Computed values

## RbCsH$_2$S$_2$ (Pm)
PBEsol results
remark: doubtful
directionally averaged hole effective mass (harmonic mean): 1.056 m_0